Computed values

Crystal & Space group & System & Theory & Remark & Result \\
\hline
TiIr & Cmcm & - & DFT-r2SCAN & - & electrons per atom (filled shells, Ti 3d) 2.8; band centre from the Fermi level (filled shells, Ti 3d) -2.66 eV; electrons per atom (filled shells, Ir 5d) 8.0; band centre from the Fermi level (filled shells, Ir 5d) -3.49 eV \\
Ni$_{5}$SnS$_{2}$ & I4/mmm & - & r2SCAN+rVV10 & - & states at the Fermi level per eV per atom of its element (Ni 3d) 0.43; states at the Fermi level per eV per atom of its element (Sn 5s) 0.011; states at the Fermi level per eV per atom of its element (Sn 5p) 0.17; states at the Fermi level per eV per atom of its element (S 3p) 0.37 \\
RbEuW2O8 & C2/c & - & DFT-HSE06 & - & computed least direct gap 3.34 eV \\
CdTaSbO$_{6}$ & P$\bar{3}$1c & 121Sb Mössbauer effect & DFT-r2SCAN & - & isomer shift against InSb (Sb) 8.11 mm/s; quadrupole coupling (Sb) -1.26 mm/s; field gradient Vzz (Sb) 2.89 ×10²¹ V/m²; field gradient's asymmetry (Sb) 0.00 \\
MnCr$_{2}$Te$_{4}$ & Fd$\bar{3}$m & - & DFT-HSE06 & - & computed band gap 0.25 eV \\
Cu$_{2}$AuAl & P4/mmm & - & DFT-r2SCAN & - & colour CIELAB (L*) 78; colour CIELAB (a*) 5; colour CIELAB (b*) -4; colour CIELAB (C*) 6 \\
La$_{3}$Ni & P2$_{1}$/m & - & DFT-r2SCAN & - & resistivity times mean free path along worst axis 25.6 ×10⁻¹⁶ Ω m²; spin polarisation of current 12 % \\
Y$_{3}$ScS$_{6}$ & P2$_{1}$/m & - & DFT-r2SCAN & - & energy above hull 12 meV/atom; cohesive energy 5.76 eV/atom; density 3.77 g/cm³ \\
Ba$_{2}$SrRuO$_{6}$ & Fm$\bar{3}$m & - & DFT-r2SCAN & - & field gradient Vzz (Ba) 0.00 ×10²¹ V/m²; field gradient Vzz (Sr) 0.00 ×10²¹ V/m²; field gradient Vzz (Ru) 0.00 ×10²¹ V/m²; field gradient Vzz (O) 2.96 ×10²¹ V/m²; field gradient's asymmetry (O) 0.00; quadrupole coupling size (O) 1.83 MHz \\
PtTi$_{4}$S$_{8}$ & C2/m & - & DFT-r2SCAN & metallic, and in good metals electrons carry most of the heat & bulk over shear modulus 1.96; longitudinal sound speed 5.25 km/s; transverse sound speed 2.89 km/s; mean sound speed 3.22 km/s; Debye temperature 365 K; minimum lattice thermal conductivity 0.89 W/(m K) \\
C4H6AgN3 & Pna21 & - & r2SCAN+rVV10 & - & energy above hull 195 meV/atom; cohesive energy 4.48 eV/atom; density 2.56 g/cm³ \\
Y$_{4}$MgS$_{7}$ & Cm & - & DFT-r2SCAN & - & elastic constant (C46) 0.3 GPa \\
K$_{2}$PtC$_{2}$ & P$\bar{3}$m1 & - & r2SCAN shifted to the HSE06 gap & - & refractive index at 589 nm (across c) 2.05; refractive index at 589 nm (along c) 4.11 \\
CsK$_{2}$AgS$_{2}$ & Pnnm & - & r2SCAN+rVV10 & - & mean electron effective mass 0.58 electron masses \\
La$_{3}$Zn$_{2}$In$_{3}$ & Cmcm & - & DFT-r2SCAN & - & electrons per atom (filled shells, In 5s) 1.2; band centre from the Fermi level (filled shells, In 5s) -5.64 eV; electrons per atom (filled shells, In 5p) 2.5; band centre from the Fermi level (filled shells, In 5p) -1.83 eV \\
Bi$_{2}$Ga$_{2}$Al$_{2}$O$_{9}$ & Pbam & - & DFT-HSE06 & - & computed least direct gap 4.05 eV; computed band gap with spin-orbit coupling 3.91 eV; computed least direct gap with spin-orbit coupling 3.91 eV \\